Calculated properties

## K2CdPbO4 in P2/m, neutral H interstitial, 32-atom cell, from the pure elements
MACE-MPA-0 (machine-learned potential) results
formation energy: -0.7 eV

## AgAu3Cu2Sn2 in Pm, neutral Cu vacancy (next to 1 Ag, 3 Au, 2 Cu and 4 Sn), 32-atom cell, from the pure elements
hybrid DFT (HSE06) results
remark: doubtful: it includes the strain energy of another functional's geometry
formation energy: 0.3 eV

## ordered Hg0.6Zn0.4S in Cm, no. 8, neutral mercury-on-zinc antisite (site 1 of 2), 30-atom supercell, referenced to the pure elements
DFT-PBEsol results
formation energy: 1.1 eV

## Ti4GaAlN2 in P-6m2, neutral Al-on-Ti antisite (site 2 of 2), 32-atom cell, from the pure elements
r²SCAN+SOC results
formation energy: 2.0 eV

## Fe3C in P6322, neutral O interstitial, 24-atom cell, from the pure elements
DFT-PBEsol results
formation energy: -0.7 eV

## Fe4Pt4Ni5 in P-1, neutral Fe vacancy, 26-atom cell, from the pure elements
DFT (r2SCAN) results
formation energy: 1.8 eV

## YSc3Zn8 in P3m1, neutral Zn vacancy (site 2 of 4), 36-atom cell, from the pure elements
DFT (r2SCAN) results
formation energy: 1.9 eV

## Ga8P3As3Sb2 in Amm2, no. 38, neutral arsenic monovacancy (site 1 of 2), 32-atom supercell, referenced to the pure elements
MS1 results
remark: doubtful: it includes the strain energy of another functional's geometry
formation energy: 2.8 eV

## Ga5InAs3Sb3 in Pmm2, no. 25, neutral arsenic monovacancy (site 3 of 3), 24-atom supercell, referenced to the pure elements
r²SCAN+D3(BJ)-ATM results
formation energy: 3.4 eV

## ordered In0.5Al0.5P in Aem2, no. 39, neutral aluminum self-interstitial, 32-atom supercell, referenced to the pure elements
hybrid DFT (HSE06) results
remark: doubtful: it includes the strain energy of another functional's geometry
formation energy: 4.0 eV

## InPdTi6 in Pm-3, no. 200, neutral palladium monovacancy, 32-atom supercell, referenced to the pure elements
MACE-MPA-0 (machine-learned potential) results
formation energy: 3.9 eV

## RuZrSi in Cc, no. 9, neutral silicon monovacancy (next to 3 Ru and 6 Zr), 36-atom supercell, referenced to the pure elements
optB88-vdW results
remark: doubtful: it includes the strain energy of another functional's geometry
formation energy: 3.4 eV

## 4H-GeC in P63mc, neutral Ge vacancy (site 2 of 2), 32-atom cell, Ge-rich
DFT-PBEsol results
formation energy: 6.4 eV

## Cd3ZnS3Se in Amm2, neutral Cd interstitial, 32-atom cell, from the pure elements
DFT-PBEsol results
formation energy: 2.2 eV

## Ga7As5Sb2 in P1, no. 1, neutral gallium-on-arsenic antisite (site 3 of 5), 28-atom supercell, referenced to the pure elements
DFT-PBEsol results
remark: doubtful
formation energy: 1.5 eV

## SnMo3Nb3Ge in R3, no. 146, neutral nitrogen at an interstitial site, 32-atom supercell, referenced to the pure elements
DFT-PBEsol results
formation energy: 0.5 eV

## ordered Si0.5Ge0.125Sn0.375 in Amm2, no. 38, neutral silicon monovacancy (site 1 of 3), 32-atom supercell, referenced to the pure elements
hybrid DFT (HSE06) results
remark: doubtful: it includes the strain energy of another functional's geometry
formation energy: 1.7 eV

## Rh2La3C2N3 in I4/mmm, no. 139, neutral lanthanum monovacancy (6-fold site), 50-atom supercell, referenced to the pure elements
DFT (r2SCAN) results
formation energy: 3.7 eV

## PdAg2F5 in P-1, neutral Ag vacancy, 32-atom cell, from the pure elements
SevenNet-0+D3(BJ) (machine-learned potential) results
formation energy: 0.7 eV

## ZnTl2SiTe4 in I-42m, no. 121, neutral tellurium monovacancy, 32-atom supercell, referenced to the pure elements
WC results
remark: doubtful: it includes the strain energy of another functional's geometry
formation energy: 1.6 eV

## Sc2GeO5 in C2/c, no. 15, neutral oxygen monovacancy (site 7 of 8), 48-atom supercell, referenced to the pure elements
hybrid DFT (HSE06) results
formation energy: 6.8 eV

## Ag2Pd5Zr in I4/mmm, no. 139, neutral silver-on-zirconium antisite, 32-atom supercell, referenced to the pure elements
SG4 results
remark: doubtful: it includes the strain energy of another functional's geometry
formation energy: 3.3 eV

## CuScCaSe3 in P21/m, no. 11, neutral scandium monovacancy, 24-atom supercell, referenced to the pure elements
DFT-PBEsol results
formation energy: 6.2 eV

## Ga6InAs3Sb4 in Imm2, no. 44, neutral antimony monovacancy (site 4 of 4), 28-atom supercell, referenced to the pure elements
r²SCAN+D3(BJ)+SOC results
remark: doubtful: it includes the strain energy of another functional's geometry
formation energy: 3.3 eV